DFT results

Ru₃PtTiSi₅ [P4mm, tetragonal]; optB86b-vdW; computed band gap: 0.0 eV
VSnPtSe6 [P3m1], +2% biaxial strain in the (0001) plane; HSEsol; computed band gap: 0.0 eV
h-boron nitride [P6₃/mmc, hexagonal], -3% strain along [1-100], no Poisson relaxation; r2SCAN meta-GGA (remark: doubtful: the cell may not be fully relaxed); computed band gap: 4.2 eV [experimental value: unstrained BN (h-BN, P63/mmc): band gap 6.1 eV]
lanthanum yttrium oxide [P3m1, trigonal], lattice parameters set to LaScO₃ values; HSE03; computed band gap: 5.5 eV
InGa₂N₃ [P3m1, trigonal]; HSE06 hybrid DFT; computed band gap: 1.6 eV
AlNbAs₂Br₂, freestanding sheet, ε_biax = -1.6% in plane; HSE06@PBE; computed band gap: 0.9 eV
ScGaO₃ [R32, rhombohedral], under biaxial strain of +1.2% in the (0001) plane; vdW-DF-cx; computed band gap: 3.5 eV
silica [Cmce, orthorhombic]; DFT-LDA; computed band gap: 5.3 eV [experimental value: SiO2 (amorphous, fused silica): band gap 9.0 eV (298 K)]